First-principles data

We ran r2SCAN on TmPd2Sn [Fm-3m] and found that its plasma energy ħω_p is 4.8 eV, its r.m.s. band velocity at the Fermi level is 0.62 ×10⁶ m/s, its spin-summed density of states at the Fermi energy is 0.42 per eV per atom, its electron–phonon mass-enhancement parameter λ is 0.97, its λtr is 1.08 and its phonon energy at which the cumulative transport electron-phonon coupling reaches half its total is 5.3 meV.

When Cu5Zn8 [I-43m] is calculated with r2SCAN, the plasma energy ħω_p is 6.1 eV, the r.m.s. band velocity at the Fermi level is 1.14 ×10⁶ m/s, the spin-summed density of states at the Fermi energy is 0.14 per eV per atom, the electron–phonon mass-enhancement parameter λ is 0.20, the λtr is 0.21 and the phonon energy at which the cumulative transport electron-phonon coupling reaches half its total is 12 meV.

We ran r2SCAN on Ni2TiAl [Fm-3m] and found that its plasma energy ħω_p is 4.4 eV, its r.m.s. band velocity at the Fermi level is 0.33 ×10⁶ m/s, its spin-summed density of states at the Fermi energy is 0.81 per eV per atom, its electron–phonon mass-enhancement parameter λ is 0.62, its λtr is 0.72 and its phonon energy at which the cumulative transport electron-phonon coupling reaches half its total is 14 meV.

We ran PBEsol with spin–orbit coupling on BaPt3Cu2 [P6/mmm] and found that its plasma energy ħω_p is 3.0 eV, its r.m.s. band velocity at the Fermi level is 0.36 ×10⁶ m/s, its logarithmic average phonon frequency ω_log is 11 meV, its λ-weighted rms phonon frequency √⟨ω²⟩ is 13 meV, its λ⟨ω²⟩ is 39 meV² and its median phonon energy weighted by α²F(ω)/ω is 11 meV.